Calculated properties

alpha-sodium trioxovanadate(V), face: (1 0 1); r2SCAN; {101} Wulff area fraction: 13 %